| crystal | space group | case | measured | functional | remark | result |
|---|---|---|---|---|---|---|
| rhombohedral CrTiC₂(112̄0) surface | No. 166 | 4.4 Å film | - | DFT-PBEsol | doubtful | mean distance to the nearest neighbour 1.968 Å; distance between the film's outermost nuclei 3.041 Å; shortest distance between two atoms 1.907 Å |
| Rb3Ge3Br2ClI6 | Cm | - | - | DFT (LDA) | - | electron effective mass 0.10 electron masses |
| hexagonal TaVSe₄ | No. 187 | under -0.8% of biaxial strain in the (0001) plane | - | PBE+D3(BJ) | - | density of states within about 0.4 eV of the Fermi level 0.568 states/eV per atom; spin polarisation near the Fermi level -13.83 %; largest spin moment on one atom 0.813 μB |
| Hf2ZrS6 | P-31m | sheet, 2 layers | - | PBE+D3(BJ) | - | ionization energy 6.33 eV |
| delafossite CoPdO₂ | - | neutral oxygen interstitial, 28-atom cell | - | DFT-PBE | doubtful: the average over energy may be far from the value at the Fermi level itself, and can even change the other way | density of states within about 0.4 eV of the Fermi level 0.360 states/eV per atom |
| ScIn3N4 | Pm-3m | - | - | DFT-r2SCAN | - | elastic Debye temperature 560.1 K |
| alpha-quartz silicon dioxide(0001) surface | No. 154 | 7.3 Å film | bulk SiO2 (α-quartz, P3121): band gap = 8.9 eV | HSE06@PBE | - | calculated band gap 5.52 eV |
| monoclinic AlIn₂P₃(010) surface | No. 9 | 6.1 Å film | - | DFT (LDA) | - | electron affinity 4.97 eV |